Calculated properties

## PNS (space group P2_12_12_1, orthorhombic)
r²SCAN+D4 results
cell volume per atom: 17 A^3/atom

## InZr3Se4 (space group Pm-3m, cubic)
PBEsol results
cell volume per atom: 21 A^3/atom

## Heusler Ru2TiAl
r2SCAN results
G-modulus: 98 GPa
Young's modulus (Y): 256 GPa

## Mg2AlB4O (space group R-3m, rhombohedral)
r2SCAN results
cell volume per atom: 10 A^3/atom

## Sc25Pt4Au21Sn21Sb4 (space group R3m, rhombohedral)
r²SCAN+rVV10 results
cell volume per atom: 22 A^3/atom

## CaBeGe (space group P-6m2, hexagonal)
PBEsol results
hardening of the highest Raman-active phonon for 1% linear compression: 19.1 cm⁻¹

## TlCu2SbS4 (space group C222)
r2SCAN results
remark: without scattering by electrons
κL along a at 300 K (BTE, r2SCAN): 0.97 W/(m·K)
r2SCAN lattice thermal conductivity κL in the b direction at 300 K from the phonon Boltzmann equation: 0.22 W/(m·K)
lattice thermal conductivity along [001] at 300 K obtained by solving the BTE with r2SCAN force constants: 0.91 W/(m·K)
mean κ_lat at 300 K with no phonon–isotope scattering (r2SCAN phonon BTE): 0.70 W/(m·K)
κL along the highest-κ direction at 300 K (r2SCAN, BTE): 0.97 W/(m·K)

## Bi4Ge3Se6S6 (space group R3c, rhombohedral)
r2SCAN results
bulk modulus: 29 GPa